Computed values

* gaseous RhH(PF3)4, name: hydridotetrakis(trifluorophosphine)rhodium: binary-encounter-Bethe (BEB) theory on Hartree-Fock orbitals with an ωB97M-V threshold (remark: not checked against measurements; Hartree-Fock's electronic state may differ from DFT's) electron-impact ionization rate coefficient (Maxwellian electrons, kT = 2 eV) 2.8e-16 m³/s, electron-impact ionization rate coefficient (Maxwellian electrons, kT = 3 eV) 2.2e-15 m³/s, electron-impact ionization rate coefficient (Maxwellian electrons, kT = 5 eV) 1.6e-14 m³/s, electron-impact ionization rate coefficient (Maxwellian electrons, kT = 10 eV) 1e-13 m³/s